DFT results

Task: estimate the r2SCAN+rVV10 result for tetragonal La2MgCu2 intermetallic [P4/mbm].
Answer: net moment 0.00 μB/atom

Q: What does r²SCAN give for triclinic BaGa2SiSe6 [P1]?
A: The bulk modulus is 30 GPa.

Task: estimate the optB86b-vdW result for rhombohedral yttrium indium selenide YInSe3 [R3m].
Answer: volume 28.6 Å³/atom

Q: What does r²SCAN give for tetragonal WPd7 intermetallic [I4/mmm]?
A: The bulk modulus is 205 GPa.

Task: estimate the an independent-particle absorption spectrum (r2SCAN+U, shifted to HSE06's gap) result for orthorhombic LaNiB3O7 [Cmme] (gap: HSE06, wavelength: 589, thickness: 500).
Answer: calculated height of the onset of absorption above the band gap 0.16 eV, refractive index at 589 nm 1.87 and birefringence at 589 nm 0.027

Q: What does r2SCAN+U give for La3VO6 [Cmc21]?
A: The energy of a vacancy of O in a face is 5.89 eV.

Task: estimate the r2SCAN+rVV10 result for tetragonal AgAlGeSe4 [I-4].
Answer: energy of formation -0.50 eV/atom

Q: What does r2SCAN+rVV10 give for monoclinic copper zinc germanide Cu6Zn5Ge [P2/m]?
A: The shear modulus is 34 GPa and the Young's modulus is 94 GPa.

Task: estimate the r²SCAN result for rhombohedral Zn2InSbO6 [R3].
Answer: bulk modulus 184 GPa

Task: estimate the r2SCAN+rVV10 result for Ag3ZnF6 [P21/c].
Answer: density 6.30 g/cm³, energy above competing phases 21 meV/atom and cohesive energy 3.30 eV/atom

Q: What does r2SCAN+U give for triclinic Li12Fe4NbO3(HPO4)3(PO4)4(OH) [P1] (remark: the magnetic order is undecided)?
A: The largest atomic moment is 3.46 μB, the magnetisation is 0.00 T and the lead of parallel spins over the best other order is -1 meV per magnetic atom.

Task: estimate the r²SCAN result for monoclinic Cu2ZnSnTe2Se2 [C2].
Answer: density 5.83 g/cm³, energy above competing phases 35 meV/atom and cohesive energy 3.13 eV/atom

Task: estimate the a learned potential (on structures that it relaxed and DFT didn't) result for monoclinic GdTaO4 (gadolinium orthotantalate) [P2/c] (ion: H, by: interstitial, directions: 3).
Answer: migration barrier for interstitial H in all three directions, by a learned potential 1.059 eV

Q: What does r²SCAN give for La3CuGe3 [Imm2]?
A: The shear modulus is 43 GPa and the Young's modulus is 107 GPa.

Q: What does r²SCAN give for tetragonal Hf2Ni2Pd intermetallic [I4/mmm]?
A: The volume is 15.6 Å³/atom.

Task: estimate the G0W0 with spin-orbit coupling result for orthorhombic CdSiN2 [Pna21].
Answer: calculated band gap 3.03 eV